First-principles data

- trigonal Cd<sub>3</sub>HgS<sub>4</sub> (#156), +2% [11-20] uniaxial strain: r2SCAN mean transverse strain -0.758 %
- hexagonal WMoS<sub>2</sub>Se<sub>2</sub> (#187), +0.75% [1-100] uniaxial strain: PBE+D3(BJ) mean transverse strain -0.129 %
- tetragonal Ba<sub>2</sub>ZrPbO<sub>6</sub> (#123), -1% [110] uniaxial strain: PBEsol mean transverse strain 0.270 %
- rhombohedral B<sub>5</sub>P<sub>3</sub>As<sub>2</sub> (#160), +3% [0001] uniaxial strain: PBEsol mean transverse strain -0.266 %
- trigonal Ga<sub>3</sub>AlN<sub>4</sub> (#156), -0.8% [0001] uniaxial strain: PBEsol mean transverse strain 0.162 %
- trigonal La<sub>2</sub>O<sub>2</sub>Se (#164), +2% [0001] uniaxial strain: PBEsol mean transverse strain -0.550 %
- trigonal ZrTa<sub>2</sub>C<sub>3</sub> (#164), +1.6% [0001] uniaxial strain: r2SCAN mean transverse strain -0.381 %
- tetragonal Sr<sub>4</sub>As<sub>2</sub>O (#139), -1.5% [110] uniaxial strain: PBEsol mean transverse strain 0.375 %
- hexagonal SnSiC<sub>2</sub> (#186), -1.5% [11-20] uniaxial strain: PBEsol mean transverse strain 0.286 %
- trigonal LiBaGaF<sub>6</sub> (#163), +1% [0001] uniaxial strain: PBE mean transverse strain -0.327 %
- rhombohedral CuAgBr<sub>2</sub> (#160), -1% [0001] uniaxial strain: PBEsol mean transverse strain 0.462 %
- Ni2AlFe (P4/mmm), +1.5% uniaxial strain along [001]: PBE mean transverse strain -0.653 %
- trigonal MoVS<sub>4</sub> (#164), +0.5% [1-100] uniaxial strain: PBE+D3(BJ) mean transverse strain -0.095 %
- Sc3Al2N5 (R-3m), -0.75% uniaxial strain along [11-20]: PBE mean transverse strain 0.170 %
- In3As2Sb (P3m1), +1.5% uniaxial strain along [11-20]: PBEsol mean transverse strain -0.460 %
- rhombohedral RhCo (#166), +2% [1-100] uniaxial strain: PBEsol mean transverse strain -0.500 %